According to r²SCAN, InCu4Ca in F-43m, No. 216 has a CIELAB lightness L* of 84, a CIELAB a* (+ red, − green) of 0.00, a b* of 2 and a metric chroma C*_ab of 2.
At the r²SCAN level, Ga2Ni3Mg in P6/mmm, No. 191 shows a CIELAB lightness L* of 79, a CIELAB a* (+ red, − green) of 3, a b* of 7 and a metric chroma C*_ab of 7.
At the r2SCAN+rVV10 level, W2NbTaS8 in Pmm2, No. 25 shows a CIELAB lightness L* of 62, a CIELAB a* (+ red, − green) of -3, a b* of -6 and a metric chroma C*_ab of 7.
According to r²SCAN, AuCu3Ca2As4 in P-4m2, No. 115 has a CIELAB lightness L* of 70, a CIELAB a* (+ red, − green) of 0.00, a b* of -2 and a metric chroma C*_ab of 2.
At the r²SCAN level, InZn3Ag4Ca2 in P-4m2, No. 115 shows a CIELAB lightness L* of 93, a CIELAB a* (+ red, − green) of -1, a b* of 5 and a metric chroma C*_ab of 5.
At the r²SCAN level, Ti2Ta6W in P-3m1 shows a CIELAB lightness L* of 73, a CIELAB a* (+ red, − green) of 8, a b* of 0.00 and a metric chroma C*_ab of 8.
At the r²SCAN level, VTiCP in P63mc, No. 186 shows a CIELAB lightness L* of 76, a CIELAB a* (+ red, − green) of 0.00, a b* of 5 and a metric chroma C*_ab of 5.
According to r2SCAN+rVV10, TiSeS in P2/m, No. 10 has a CIELAB lightness L* of 69, a CIELAB a* (+ red, − green) of 2, a b* of 16 and a metric chroma C*_ab of 16.
According to r²SCAN, ZnAu4Pd5 in P4/mmm, No. 123 has a CIELAB lightness L* of 80, a CIELAB a* (+ red, − green) of 2, a b* of 5 and a metric chroma C*_ab of 5.
At the r²SCAN level, ZrHf2S in Cmcm, No. 63 shows a CIELAB lightness L* of 79, a CIELAB a* (+ red, − green) of 0.00, a b* of 6 and a metric chroma C*_ab of 6.
At the r²SCAN level, PdRh3La2Sb4 in P-4m2, No. 115 shows a CIELAB lightness L* of 71, a CIELAB a* (+ red, − green) of -4, a b* of 7 and a metric chroma C*_ab of 8.
According to r²SCAN, Rh4Ca2GeP3 in P-4m2, No. 115 has a CIELAB lightness L* of 77, a CIELAB a* (+ red, − green) of 2, a b* of 10 and a metric chroma C*_ab of 10.
At the r²SCAN level, Pd5Pt5In2 in C2/m shows a CIELAB lightness L* of 84, a CIELAB a* (+ red, − green) of 0.00, a b* of 4 and a metric chroma C*_ab of 4.
At the r²SCAN level, Pd7Ta in I4/mmm, No. 139 shows a CIELAB lightness L* of 84, a CIELAB a* (+ red, − green) of 1, a b* of 4 and a metric chroma C*_ab of 4.
At the r²SCAN level, Sn3LaBa4O12 in Im-3m, No. 229 shows a CIELAB lightness L* of 37, a CIELAB a* (+ red, − green) of -1, a b* of -4 and a metric chroma C*_ab of 4.
According to r²SCAN, Sc2La2Si2O in I4/mmm, No. 139 has a CIELAB lightness L* of 71, a CIELAB a* (+ red, − green) of 2, a b* of 2 and a metric chroma C*_ab of 3.